Calculated properties

ordered TiSi$_{0.75}$Ge$_{0.25}$ [P2/m] by DFT-PBEsol -> density of electronic states g(E) within roughly 0.2 eV on either side of the Fermi level 0.522 states/eV per atom
CsCl-type CoSi, biaxial ε$_{∥}$ = -4.5%, (001) plane by r2SCAN-L -> density of electronic states g(E) within roughly 0.2 eV on either side of the Fermi level 0.413 states/eV per atom, average band velocity magnitude at E$_{F}$ 4.772 10⁵ m/s, spin polarization near the Fermi level 2.28 %, largest atomic spin magnetic moment 0.515 Bohr magnetons, strain energy 3.616 meV per atom, mean biaxial stress (tension positive) -2.068 GPa